GFN1-xTB (tight binding) predicts that SnGe2 (space group Cm) has a volume of 26.9 Å3/atom. rev-vdW-DF2 gives a sheet of MgPbO2 (space group P4mm) (1 layer) a cleavage energy of 0.20 J/m². GGA-PBEsol predicts that the (11-20) surface of Cs2PtC2 (space group P-3m1) (5.8 Å film) (remark: doubtful) has a theoretical bandgap energy of 1.31 eV. r²SCAN predicts that B2 NiMn (space group Pm-3m) has a N(E) within ~0.4 eV of EF of 0.464 states/eV per atom, a spin polarization around the Fermi energy of -37.23 % and a maximum atom-resolved spin moment of 3.778 μB. r²SCAN predicts that the neutral point defect Va_S (site 1 of 3) in NbWS3Se (space group P3m1) (24-atom supercell, elemental reference states) (remark: doubtful: it includes the strain energy of another functional's geometry) has a formation energy of 3.52 eV. GGA-PBEsol predicts that TaNbC2 (space group C2/m) has a volume of 11.0 Å3/atom. GGA-PBEsol gives Cl substituting for O (next to 1 Se and 1 V) in VSeO4 (space group P21/c) (3.12% Cl) a total spin magnetic moment of the cell of 9 μB and a maximum atom-resolved spin moment of 0.764 μB. GGA-PBEsol predicts that the point defect Cu_Zn (next to 4 Se) in MgZn3S2Se2 (space group P3m1) (1-in-12 replacement) has a ΔE_sub of 1.45 eV. PET-OMat-S (machine-learned potential) gives the (0 1 0) Nb2VSn surface (space group Ama2) (slab thickness = 7.3 Å) a surface energy σ of 1.97 J/m². PET-MAD-S 1.6 (machine-learned potential) gives the neutral point defect Va_Ge in SnGeSi6 (space group P-42m) (32-atom supercell, elemental reference states) a formation energy of 2.94 eV. HSE06@PBE predicts that a two-dimensional crystal of InGaSe2 (space group P-3m1) (2 layers thick) has an IP of 5.87 eV. rVV10 gives W2SeTe3 (space group P3m1) an a of 3.542 Å and a cell length c of 14.03 Å. r²SCAN gives SnSi2Ge (space group Fmm2) a bulk modulus B0 of 68 GPa. PET-OMAD-S+D3(BJ) (machine-learned potential) predicts that SnPtS3Se (space group Pm) has a softest optical mode frequency at q = 0 (negative if unstable) of 94.85 1/cm. HSE06@PBE predicts that a thin film exposing the (001) face of SiO2 (thickness ~7 Å, S replacing the outermost O atoms) has a theoretical bandgap energy of 4.14 eV. GGA-PBE gives a neutral F vacancy in matlockite-type BaFBr (space group P4/nmm) (24-atom cell) (remark: doubtful) a total spin magnetic moment of the cell of 1 μB. PBE+D3(BJ) gives a two-dimensional crystal of PdTa2S2Se4 (space group Cm) (layer count 1) a N(E) within ~0.2 eV of EF of 0.148 states/eV per atom. GGA-PBEsol gives the (11-20) GeSi3 surface (space group R3m) (slab thickness 7.8 Å, H-passivated) an IP of 4.64 eV. r²SCAN predicts that ZnO (space group F-43m) has an a of 4.564 Å, a mass density of 5.686 g/cm³, an average nearest-neighbor distance of 1.976 Å and a shortest interatomic distance d_min of 1.976 Å. As measured, ZnO (F-43m) has a = 4.47 Å (zinc-blende). As measured, ZnO (zincite, P63mc) has a density of 5.68 g/cm³ (from specific gravity). r²SCAN predicts that a thin film exposing the (001) face of Pb (thickness ~7 Å, Sb replacing the outermost Pb atoms) has a work function φ of 4.92 eV. DFT-LDA gives the (10-10) PdNi surface (space group R-3m) (slab thickness = 3.8 Å) (remark: doubtful: it includes the strain energy of another functional's geometry) a surface energy σ of 2.53 J/m². optB86b-vdW predicts that TaWS4 (space group P-6m2) has a N(E) within ~0.4 eV of EF of 0.332 states/eV per atom. r2SCAN+D3(BJ)-ATM gives the neutral point defect Va_O (site 8 of 8) in Zn3Al2SnO8 (space group Cm) (supercell size: 28 atoms) a theoretical largest eigenvalue gap in the neighborhood of the Fermi level of 1.869 eV and a theoretical energy gap between occupied and unoccupied states of 1.869 eV. SCAN gives SnPtS4 (space group Imma) a reciprocal of the direction-averaged inverse hole effective mass of 0.634 m_0. PET-OMAD-S (machine-learned potential) gives the (0 0 1) Si surface (space group C2/m) (slab thickness 17.4 Å, H-passivated) a surface energy referenced to the bulk and molecular H2 of -0.050 J/m². DFT-LDA predicts that HfBr4 (space group P2/c) (remark: doubtful) has an electron effective mass m* of 2.46 m_0. PBEsol+D3(BJ) gives a sheet of Al4TeSeO2 (remark: doubtful) a work function φ of 4.05 eV. SevenNet-0 (machine-learned potential) gives the point defect As_Ge in Ca4SiGe (space group P4/mmm) (1-in-4 replacement) a ΔE_sub of -1.49 eV. r²SCAN gives HfZrTiN3 (space group P3m1) an a of 3.158 Å and a cell length c of 7.692 Å. GGA-PBEsol gives Sc3YAl2N6 (space group C2) an electron effective mass m* of 0.40 m_0. AM05 predicts that the (11-20) In5P4As surface (space group R3m) (slab thickness = 6.4 Å) (remark: doubtful: it includes the strain energy of another functional's geometry) has a surface energy σ of 0.64 J/m². r²SCAN predicts that the neutral point defect Va_Al (next to 4 As) in GaAl3PAs3 (space group Pm) (supercell size: 32 atoms) (remark: doubtful: the moment doesn't fit the electron count, so bands are partly filled on this k-mesh) has a total spin magnetic moment of the cell of 1.519 μB and a maximum atom-resolved spin moment of 0.200 μB.